Computed values

Calculations on tetragonal CuInGeS4 (I-4, no. 82) with r2SCAN+rVV10 yield a volumetric mass density of 4.11 g/cc, a ΔE vs. competing phases of 2 meV/atom and an E_coh per atom of 3.85 eV/atom. In experiments on CuInGeS4 (tetragonal), the density is 4.02 g/cm³ (directly measured density).
Calculations on monoclinic La7Rh5 (C2/m, no. 12) with r2SCAN meta-GGA yield a volumetric mass density of 7.49 g/cc, a ΔE vs. competing phases of 36 meV/atom, an E_coh per atom of 5.25 eV/atom and a total DOS at the Fermi energy of 0.65 per eV per atom.
Calculations on monoclinic Pt2PdSi (C2/m, no. 12) with r2SCAN meta-GGA yield a volumetric mass density of 14.80 g/cc, a ΔE vs. competing phases of 76 meV/atom, an E_coh per atom of 5.56 eV/atom and a total DOS at the Fermi energy of 0.16 per eV per atom.
Calculations on BiIrO4 (P21/c) with r2SCAN meta-GGA yield a volumetric mass density of 10.20 g/cc, a ΔE vs. competing phases of 28 meV/atom, an E_coh per atom of 4.48 eV/atom and a total DOS at the Fermi energy of 0.44 per eV per atom.
With r2SCAN meta-GGA, we obtain for Fe2NiB (I-4) a volumetric mass density of 7.79 g/cc, a ΔE vs. competing phases of 61 meV/atom, an E_coh per atom of 5.20 eV/atom and a total DOS at the Fermi energy of 0.60 per eV per atom.
With r2SCAN+rVV10, we obtain for Rb2BaO2 (P21/c) a volumetric mass density of 4.51 g/cc, a ΔE vs. competing phases of 33 meV/atom and an E_coh per atom of 3.69 eV/atom.
With r2SCAN+rVV10, we obtain for monoclinic Sr2AuIn3 (Cm, no. 8) a volumetric mass density of 7.19 g/cc, a ΔE vs. competing phases of 21 meV/atom, an E_coh per atom of 3.26 eV/atom and a total DOS at the Fermi energy of 0.48 per eV per atom.
With r2SCAN meta-GGA, we obtain for cubic Mg6GeO8 (Fm-3m, no. 225) a volumetric mass density of 3.90 g/cc, a ΔE vs. competing phases of 11 meV/atom and an E_coh per atom of 5.23 eV/atom.
With r2SCAN+rVV10, we obtain for Ca2ZnP2 (Cmc21) a volumetric mass density of 3.17 g/cc, a ΔE vs. competing phases of -62 meV/atom and an E_coh per atom of 3.80 eV/atom.
With r2SCAN meta-GGA, we obtain for PbPtTe (P213) a volumetric mass density of 11.85 g/cc, a ΔE vs. competing phases of -15 meV/atom, an E_coh per atom of 4.01 eV/atom and a total DOS at the Fermi energy of 0.19 per eV per atom.
With r2SCAN meta-GGA, we obtain for orthorhombic Ce2Pt8B (Amm2, no. 38) a volumetric mass density of 15.87 g/cc, a ΔE vs. competing phases of -9 meV/atom, an E_coh per atom of 6.30 eV/atom and a total DOS at the Fermi energy of 0.73 per eV per atom.
Calculations on Ag2MgGeO4 (Pc) (no spin) with r2SCAN meta-GGA yield a volumetric mass density of 5.67 g/cc and an E_coh per atom of 4.32 eV/atom.
Calculations on rhombohedral Li2SrCu2P2 (R-3m, no. 166) with r2SCAN meta-GGA yield a volumetric mass density of 4.22 g/cc, a ΔE vs. competing phases of -14 meV/atom, an E_coh per atom of 3.58 eV/atom and a total DOS at the Fermi energy of 0.14 per eV per atom.
With r2SCAN meta-GGA, we obtain for Zr4Ni2N (Fd-3m) a volumetric mass density of 7.29 g/cc, a ΔE vs. competing phases of 37 meV/atom, an E_coh per atom of 6.11 eV/atom and a total DOS at the Fermi energy of 0.63 per eV per atom.
Calculations on cubic GeV2O7 (Pa-3, no. 205) with r2SCAN meta-GGA yield a volumetric mass density of 3.25 g/cc, a ΔE vs. competing phases of 19 meV/atom and an E_coh per atom of 5.57 eV/atom.
Calculations on hexagonal Ta2SnC (P63/mmc, no. 194) with r2SCAN meta-GGA yield a volumetric mass density of 13.05 g/cc, a ΔE vs. competing phases of 146 meV/atom, an E_coh per atom of 7.07 eV/atom and a total DOS at the Fermi energy of 0.36 per eV per atom.
Calculations on tetragonal DySF (dysprosium sulfide fluoride) (P4/nmm, no. 129) with r2SCAN+rVV10 yield a volumetric mass density of 7.45 g/cc and a ΔE vs. competing phases of -38 meV/atom. Experimentally, it has a density of 7.31 g/cm³ (tetragonal PbFCl type, X-ray density).
With r2SCAN meta-GGA, we obtain for monoclinic BeSnAsP (Cc, no. 9) a volumetric mass density of 4.61 g/cc, a ΔE vs. competing phases of 5 meV/atom and an E_coh per atom of 3.60 eV/atom.
With r2SCAN+D4, we obtain for tetragonal Hf3Se2 (I4/mmm, no. 139) a volumetric mass density of 10.73 g/cc and a total DOS at the Fermi energy of 0.29 per eV per atom.
Calculations on trigonal Ca2Ga3Ge (P3m1, no. 156) with r2SCAN meta-GGA yield a volumetric mass density of 4.42 g/cc, a ΔE vs. competing phases of 13 meV/atom, an E_coh per atom of 3.36 eV/atom and a total DOS at the Fermi energy of 0.24 per eV per atom.
With r2SCAN meta-GGA, we obtain for orthorhombic calcium titanium oxide a volumetric mass density of 4.06 g/cc, a ΔE vs. competing phases of -32 meV/atom and an E_coh per atom of 6.50 eV/atom. As measured, it has a density of 3.98 g/cm³ (298 K).
Calculations on monoclinic SrZrGeO5 (C2/c, no. 15) with r2SCAN meta-GGA yield a volumetric mass density of 4.86 g/cc, a ΔE vs. competing phases of -7 meV/atom and an E_coh per atom of 6.15 eV/atom.
With r2SCAN meta-GGA, we obtain for hexagonal Y2NiP2 (P63/mmc, no. 194) a volumetric mass density of 5.19 g/cc, a ΔE vs. competing phases of 18 meV/atom, an E_coh per atom of 5.47 eV/atom and a total DOS at the Fermi energy of 0.31 per eV per atom.
With r2SCAN meta-GGA, we obtain for HT-clinoenstatite magnesium metasilicate a volumetric mass density of 3.10 g/cc, a ΔE vs. competing phases of 7 meV/atom and an E_coh per atom of 6.04 eV/atom. In experiments on MgSiO3 (enstatite, Pbca), the density is 3.19 g/cm³ (initial density before shock).
With r2SCAN meta-GGA, we obtain for orthorhombic RbThF5 (Pbcm, no. 57) a volumetric mass density of 5.92 g/cc, a ΔE vs. competing phases of 25 meV/atom and an E_coh per atom of 5.64 eV/atom.
Calculations on CaSn2O5 (Cmcm) with r2SCAN meta-GGA yield a volumetric mass density of 5.20 g/cc, a ΔE vs. competing phases of 96 meV/atom and an E_coh per atom of 4.99 eV/atom.
Calculations on triclinic Mg4CoNi2C5 (P-1, no. 2) with r2SCAN+rVV10 yield a volumetric mass density of 3.66 g/cc, a ΔE vs. competing phases of 172 meV/atom and an E_coh per atom of 4.93 eV/atom.
Calculations on tetragonal Fe5Al6 (I4/mmm, no. 139) with r2SCAN meta-GGA yield a volumetric mass density of 5.40 g/cc, a ΔE vs. competing phases of 53 meV/atom, an E_coh per atom of 4.28 eV/atom and a total DOS at the Fermi energy of 0.36 per eV per atom.
With r2SCAN meta-GGA, we obtain for MnTi3Se6 (R-3) a volumetric mass density of 5.28 g/cc, a ΔE vs. competing phases of 1 meV/atom and an E_coh per atom of 4.51 eV/atom.
With r2SCAN+rVV10, we obtain for orthorhombic Er7Ni2Te2 (Imm2, no. 44) a volumetric mass density of 9.35 g/cc, a ΔE vs. competing phases of -9 meV/atom and a total DOS at the Fermi energy of 0.69 per eV per atom.
With r2SCAN meta-GGA, we obtain for hexagonal ZnZr4N3 (P63/mmc, no. 194) a volumetric mass density of 6.94 g/cc, a ΔE vs. competing phases of 61 meV/atom, an E_coh per atom of 6.32 eV/atom and a total DOS at the Fermi energy of 0.41 per eV per atom.
With r2SCAN meta-GGA, we obtain for tetragonal Nb5Cu4Si4 (I4/m, no. 87) a volumetric mass density of 7.42 g/cc, a ΔE vs. competing phases of -14 meV/atom, an E_coh per atom of 5.64 eV/atom and a total DOS at the Fermi energy of 0.28 per eV per atom.